## AlCl3(s), layered structure, space group C2/m, 2 formula units per primitive cell
r²SCAN-D4//rev-vdW-DF2 results
remark: the same calculation in rev-vdW-DF2 missed its lab check on differences between like compounds; melting and decomposition are ignored
log10 of the vapor pressure in Pa (25 °C): -1.6
log10 of the vapor pressure in Pa (100 °C): 2.4
log10 of the vapor pressure in Pa (150 °C): 4.3
log10 of the vapor pressure in Pa (200 °C): 5.7
sublimation temperature at a vapor pressure of 1 Torr: 367 K

## SiC in P63mc, single Shockley stacking fault (3,1) on (0001), 4H polytype, Zhdanov numbers counted towards the Si face, with 10×10²⁰ free holes per cm³
r2SCAN results
expansion normal to the fault: 0.00 Å

## Mo/o-Hf0.5Zr0.5O2/Mo stack in short circuit ((001)-oriented Pca2_1 film, (110)-oriented metal), 8 cation planes thick, ordered alloy, bcc Mo strained to fit the film, abrupt single-domain model, polarization counted from cubic fluorite, with 1 O removed for each outermost cation at its top interface, polarized toward the top interface
LDA on r²SCAN+rVV10 geometries results
remark: not checked against measurements
out-of-plane electric field in the film (negative if it opposes the polarization): -4.8 MV/cm

## a single Cu adatom at a close-packed step, with Si in every second site of its edge, of Cu(100)
transition-state theory on r²SCAN+rVV10 results
remark: this method missed its lab check on barriers; the added element's arrangement is assumed; the prefactor is assumed, and may be tenfold off
rate per path of descending the step by exchange (25 °C): 5400 s⁻¹
rate per path of descending the step by exchange (100 °C): 320000 s⁻¹
rate per path of descending the step by exchange (250 °C): 3.4e+07 s⁻¹
rate per path of descending the step by exchange (400 °C): 4.5e+08 s⁻¹

## aqueous-phase complex formation equilibrium [Y(H2O)8]³⁺ + NO3⁻ ⇄ [Y(NO3)(H2O)7]²⁺ + H2O, ligand, in any protonation state: nitrate
ωB97M-V/SMD//B3LYP-D4 with no outer waters results
remark: this method missed its lab check; the method's mean absolute error on like measurements is 8.1 log units
log10 of the binding constant at 25 °C: 2.0
standard Gibbs energy of reaction at 25 °C: -11.3 kJ/mol

## an isolated pair of neutral Ca and Ba atoms, lowest electronic state found, relative to the separate atoms
scalar-relativistic CCSD(T) results
remark: not checked against measurements; the basis may hold a barely bound electron too tightly
interaction energy (0.6 Å apart): 1062.6 eV

## neutral aqueous hydrolysis of SiH(SiH3)2-H (a molecular model of silicon) at the Si–H bond, 1 further explicit water, in pure water, direct path with no adduct
r²SCAN-D4/SMD//B3LYP-D4 results
remark: this method missed its lab check; the change with temperature is unreliable
log10 of the Eyring rate per bond in s⁻¹ (80 °C, in pure water): -9.6
log10 of the Eyring rate per bond in s⁻¹ (160 °C, in pure water): -6.8

## fluorinated α-Al2O3(0001), with 15.3 F per nm², ligand transfer F* + SiCl3(CH3) → Cl* + SiFCl2(CH3), which hands Cl to a top Al atom (originally bonded to 3 O and 3 F), 1.37 nm² cell
ωB97M-V//r²SCAN+rVV10 results
remark: not checked against measurements
adsorption energy before reaction (negative if bound): -0.36 eV
reaction energy (from the separated reactants to the separated products, in the surface's lowest form found): 0.57 eV

## hydrogenated amorphous silicon carbon nitride (SiCN:H) with 39 at.% H (model composition Si36N22C28H54), one Xe atom, at one cell's lowest site, centred 2.79 Å from the nearest atom of the undisturbed glass, closest contact Xe to H 2.84 Å
rev-vdW-DF2 on r²SCAN+rVV10 geometries results
remark: not checked against measurements; the glass is a bond-switching model
solution energy (from the free gas, negative if bound): -0.35 eV

## amorphous SiO2 with 4.1 OH/nm², band of the antisymmetric deformation of CH3 bonded to Si (4 modes per cell) at the reacting site after the step O-H* + O-SiMe2(NMe2)* → (O)2SiMe2* + HNMe2 (earlier: SiMe2(NMe2)2 binds at O-H and loses NMe2 as HNMe2), 1.5 nm² cell
r²SCAN+rVV10 results
remark: such values missed their lab check in r2SCAN+rVV10; one small patch, and a learned potential made the glass; the product may have lower forms
harmonic wavenumber of the band's lowest mode: 1434 cm-1
harmonic wavenumber of the band's highest mode: 1452 cm-1

## protolytic ligand substitution of NbF5(g) with (CH3)2NNH2(g) that produces Nb(CH3N(CH3)NH)F4(g) and releases HF(g)
transition-state theory with Eckart tunneling on PBE0-D3(BJ)//ωB97X-D3(BJ) results
remark: the same calculation in ωB97M-V missed its lab check on rates; the pair may be trapped as a complex
log10 of the rate constant in cm³ molecule⁻¹ s⁻¹ (100 °C, high-pressure limit): -15.0
log10 of the rate constant in cm³ molecule⁻¹ s⁻¹ (200 °C, high-pressure limit): -15.0
log10 of the rate constant in cm³ molecule⁻¹ s⁻¹ (300 °C, high-pressure limit): -15.0
log10 of the rate constant in cm³ molecule⁻¹ s⁻¹ (400 °C, high-pressure limit): -15.0

## bare W(110), C atom (bonded to 3 H and N; one of 4 alike) of intact adsorbed SiMe2(NMe2)2, coverage 0.88 per nm²
RPBE ΔSCF on r²SCAN+rVV10 geometries results
remark: not checked against measurements; at best metastable, as a reacted form is lower
core-level C 1s binding-energy shift (relative to C bonded to 3 H and N in gaseous SiMe2(NMe2)2, after adding the adsorbate-free surface's work function): -0.42 eV